{"formula": "orthorhombic Fe2Pd7 intermetallic", "sg": "Fmmm, no. 69", "xc": "optPBE-vdW", "remark": "doubtful: it includes the strain energy of another functional's geometry", "enthalpy of formation [eV atom⁻¹]": -0.08}
{"formula": "LaPdGa2Si", "sg": "Imm2", "xc": "r²SCAN+SOC", "enthalpy of formation [eV atom⁻¹]": -0.78}
{"formula": "ZrAu", "sg": "P4/mmm", "xc": "r²SCAN", "enthalpy of formation [eV atom⁻¹]": -0.53}
{"formula": "orthorhombic Fe2Ni3Pt4 intermetallic", "sg": "Fmm2, no. 42", "xc": "GGA-PBEsol", "enthalpy of formation [eV atom⁻¹]": -0.15}
{"formula": "hexagonal TiCu2 intermetallic", "sg": "P63/mmc, no. 194", "xc": "r²SCAN", "enthalpy of formation [eV atom⁻¹]": -0.10}
{"formula": "monoclinic HfTiS2Se2", "sg": "C2/m, no. 12", "xc": "rVV10", "enthalpy of formation [eV atom⁻¹]": -1.37}
{"formula": "triclinic BeAg2SnTeS3", "sg": "P1, no. 1", "xc": "PET-OMat-S (machine-learned potential)", "enthalpy of formation [eV atom⁻¹]": -0.37}
{"formula": "ZrTiTa2Ge2", "sg": "Cmcm", "xc": "r²SCAN", "enthalpy of formation [eV atom⁻¹]": -0.60}
{"formula": "monoclinic InPd2SbBi", "sg": "C2/m, no. 12", "xc": "SOGGA", "enthalpy of formation [eV atom⁻¹]": -0.36}
{"formula": "trigonal Pb2SnS2Se", "sg": "P-3m1, no. 164", "xc": "r²SCAN+rVV10", "remark": "doubtful: it includes the strain energy of another functional's geometry", "enthalpy of formation [eV atom⁻¹]": -0.62}
{"formula": "tetragonal MnCo5 intermetallic", "sg": "P4/mmm, no. 123", "xc": "GGA-PBEsol", "remark": "doubtful", "enthalpy of formation [eV atom⁻¹]": 0.04}
{"formula": "orthorhombic francium arsenide Fr2As3", "sg": "Fmmm, no. 69", "xc": "LAK", "remark": "doubtful: it includes the strain energy of another functional's geometry", "enthalpy of formation [eV atom⁻¹]": -0.49}